First-principles data

beta-Sn (I41/amd), +1% biaxial strain in the (110) plane by PBEsol+D3(BJ) -> electronic density of states near the Fermi level (within about 0.2 eV) 0.449 states/eV per atom, average Fermi velocity 13.05 10⁵ m/s, Drude ħω_p (rms average over x, y and z) 9.235 eV, (ρλ)_avg over directions 8.251 10⁻¹⁶ Ω m², energy relative to the unstrained structure 1.750 meV per atom, average in-plane stress (tensile positive) 1.123 GPa
ordered Sn0.5Ge0.5S2 (No. 65) by DFT (r2SCAN) -> electronic density of states near the Fermi level (within about 0.2 eV) 0.104 states/eV per atom
RuRh4Al5 (No. 123) by optB88-vdW -> electronic density of states near the Fermi level (within about 0.2 eV) 0.230 states/eV per atom
Hf2Zr3Zn (No. 123) by DFT (PBEsol) -> electronic density of states near the Fermi level (within about 0.2 eV) 1.265 states/eV per atom, Voigt–Reuss–Hill shear modulus 38.10 GPa, E_Hill 101.7 GPa, elastic stiffness coefficient c11 152.5 GPa, elastic stiffness coefficient c12 57.42 GPa, elastic stiffness coefficient c13 95.34 GPa